First-principles data

- thallium lead mercury chloride (Tl2PbHgCl4) in C2/m: r2SCAN shifted to the HSE06 gap with spin–orbit coupling refractive index at long wavelengths 2.34, electronic permittivity 5.46, refractive index at 589 nm 2.53, birefringence at long wavelengths 0.182, birefringence at 589 nm 0.259, onset of direct absorption at 1 per μm 2.78 eV
- rubidium thallium tin oxide (Rb3Tl3SnO8) in R-3m: r2SCAN shifted to the HSE06 gap refractive index at long wavelengths 2.00, electronic permittivity 3.99, refractive index at 589 nm 2.09, birefringence at long wavelengths 0.133, birefringence at 589 nm 0.151, onset of direct absorption at 1 per μm 2.97 eV
- cesium strontium cerium oxide (Cs2SrCeO4) in P2/m: r2SCAN shifted to the HSE06 gap refractive index at long wavelengths 1.90, electronic permittivity 3.62, refractive index at 589 nm 1.95, birefringence at long wavelengths 0.114, birefringence at 589 nm 0.126, Abbe number 28
- Sr(AsF3)(AsF6)2 in P212121: r2SCAN shifted to the HSE06 gap refractive index at long wavelengths 1.40, electronic permittivity 1.95, refractive index at 589 nm 1.41, birefringence at long wavelengths 0.010, birefringence at 589 nm 0.011, Abbe number 76